Calculated properties

Calculations on interstitial H at the asymmetric 52.2° grain boundary (3 -4 0)/(2 -11 10) (Σ75) in bcc Mo (site ranked 2 of 210 from the most stable by a learned potential, 0.67 solute atoms per nm²) with r2SCAN + Landauer transport (remark: this method missed its lab check on pure metals' clean boundaries) yield an excess specific resistance relative to the clean boundary of 0.011 fΩ m², a specific resistance of 0.955 fΩ m², a mean reflection coefficient for electrons arriving from the (3 -4 0) grain of 53.3 %, a mean reflection coefficient for electrons arriving from the (2 -11 10) grain of 52.6 % and a Landauer conductance per unit area of 0.5542 ×10¹⁵ S/m².